First-principles data

## HfTiSnS6 (space group P1, triclinic)
rev-vdW-DF2 results
effective mass of electrons: 0.68 m₀

## WCo4NiSi9 (space group R3m), neutral Ni interstitial, 45-atom cell, from the pure elements
MACE-MPA-0 (machine-learned potential) results
ΔEf: -0.3 eV

## Ta5Sn, (010) film, about 14 Å thick ({110} on the underlying cubic axes)
DFT (PBEsol) results
cell parameter a: 3.458 angstrom
cell parameter along the b axis: 4.588 angstrom
avg. NN distance rNN: 2.810 angstrom
thickness between the outermost atoms: 11.32 angstrom

## PbMn2Br6 (space group C2/m), sheet, 2 layers
r2SCAN+D3(BJ) results
cleavage energy: 0.2 J/m²

## CaLaPdAu (space group F-43m), (110) surface, 12.7 Å film
rMS-RPBEl results
remark: doubtful
density of states N(E) averaged over approximately EF ± 0.2 eV: 0.725 states/eV per atom

## Ba3Cu4P4 (space group P-3m1, trigonal), neutral vacant P site (Va_P) (4-fold site), pure-element reservoirs, 33-atom supercell
DFT (PBEsol) results
ΔEf: 0.7 eV

## ordered HfS0.25SeTe0.75 (space group P1, triclinic), neutral vacant Se site (Va_Se) (site 2 of 4), 24-atom host supercell
r2SCAN+D3(BJ) results
mean outward relaxation of the nearest neighbours around the defect: 0.004 angstrom
maximum atomic displacement in the host lattice: 0.048 angstrom

## WPt2Al4 (space group C2/m)
OFR2 results
density of states N(E) averaged over approximately EF ± 0.4 eV: 0.603 states/eV per atom

## Lu4S5O3 (space group Cm, monoclinic)
DFT-LDA results
remark: doubtful
effective mass of electrons: 1.01 m₀

## FeZn6 (space group Fm-3m, cubic), Mn dopant on a Fe site (Mn_Fe), 1-in-4 replacement
DFT (PBEsol) results
substitution energy E_sub: 0.1 eV

## Ag2CdSiS4 (space group Pmn21), Sb substituting for Si, 1 in 4
r2SCAN+rVV10 results
M_tot per cell: 1 μ_B
maximum local spin moment: 0.242 μ_B

## Ni2SiO4 (space group Fd-3m), Ca substituting for Ni, 1 in 16
DFT (r2SCAN) results
M_tot per cell: 30 μ_B
maximum local spin moment: 1.685 μ_B